Compound; Space group; System; Functional; Remark; Density of states within about 0.2 eV of the Fermi energy [states/eV per atom]
BaRh₂Sn(10-10) slab; P6₃/mmc, no. 194; 7.9 Å thick film; PBEsol; doubtful; 0.838
TaVMoC₂(11-20) slab; R3m, no. 160; 7.6 Å thick film; N12; -; 0.747
ZrIrP; P-62m; -; rev-vdW-DF2; -; 0.710
Ni₃C (nickel carbide); P6₃22, no. 182; (11-20) surface, 9.0 Å thick film; r2SCAN+rVV10; -; 0.675